DFT results

| compound | space group | case | functional | remark | static dielectric constant | experiment |
|---|---|---|---|---|---|---|
| Ca₂InSbO₆ | R3 | - | GGA-PBEsol | - | 13.6 | - |
| Li2HgSiS2Se2 | Fmm2 | - | r2SCAN+D3(BJ) | - | 11.1 | - |
| Cs₂TeCl₄Br₂ | I4/mmm | - | GGA-PBEsol | - | 8.0 | - |
| B₃P₂As | Pmm2 | P = 8 GPa | GGA-PBEsol | doubtful | 9.7 | - |
| YAuO₂ | P6₃/mmc | - | GGA-PBEsol | - | 11.9 | - |
| ZnSiPAs | Cc | - | GGA-PBEsol | doubtful | 13.5 | - |
| LaSO | Cmce | - | GGA-PBEsol | - | 15.6 | - |
| BaC2 | C2/m | - | GGA-PBEsol | - | 11.0 | - |
| CsPdO6I | P312 | - | GGA-PBEsol | - | 8.0 | - |
| MgNa₂SnTe₄ | I4̄ | - | GGA-PBEsol | - | 10.1 | - |
| Ba2SrBr6 | P-62m | - | GGA-PBEsol | - | 10.8 | - |
| K2Li2HfSe4 | C2/m | - | GGA-PBEsol | doubtful | 23.1 | - |
| Li6UO6 | R-3m | - | GGA-PBEsol | - | 6.9 | - |
| C4H10Cl2N6O4Zn | P21/c | at 2 GPa | r²SCAN | - | 5.5 | - |
| CsRbK₂Cl₄ | P2/m | - | GGA-PBEsol | - | 5.6 | - |
| GeSiO₄ | P4̄2₁m | (100) biaxial strain, ε = +0.8% | GGA-PBEsol | - | 12.6 | - |
| Mg₂PAs₃ | Cmc2₁ | - | GAM | doubtful | 14.6 | - |
| LiF₂H | R3̄m | (112̄0) biaxial strain, ε = +1.5% | GGA-PBEsol | - | 7.9 | - |
| KTlO | C2/m | under uniaxial strain of -1.2% in the [010] direction | GGA-PBEsol | - | 10.2 | - |
| C₁₈H₁₀Se₂ | P2₁/c | - | r2SCAN+D4 | - | 4.0 | - |
| zinc-blende AlP | - | - | GGA-PBEsol | - | 10.5 | static permittivity 9.8 (zincblende, 298 K) |
| Cs₂MgSnTe₄ | I4̄2m | - | GGA-PBEsol | - | 9.5 | - |
| GaAlAs2 | P-4m2 | +3.6% shear strain between [100] and [001] | GGA-PBEsol | doubtful | 13.5 | - |
| Mg₂SnSiN₄ | I4̄ | - | GGA-PBEsol | - | 9.4 | - |
| LaCN₂Cl | P2₁/m | (001) biaxial strain, ε = -3.6% | GGA-PBEsol | - | 12.2 | - |
| 4H-GeC | - | under uniaxial strain of -4.5% in the [0001] direction, other dimensions fixed | GGA-PBEsol | - | 10.7 | - |
| Sc2GaAlN4 | I-4 | +3% uniaxial strain along [110], other dimensions held | r²SCAN | - | 11.6 | - |
| CFN | Pmmn | - | r2SCAN+D3(BJ) | - | 3.2 | - |
| ferruccite (NaBF₄) | Cmcm | - | GGA-PBEsol | - | 4.5 | - |
| SrSi₄O₉ | P6̄c2 | - | GGA-PBEsol | - | 9.4 | - |
| KCl | - | - | GGA-PBEsol | - | 5.2 | static permittivity 4.8 (NaCl structure, 294 K, at 1 MHz) |
| BaMg₂Si₂O₇ | C2/c | - | GGA-PBEsol | - | 10.0 | - |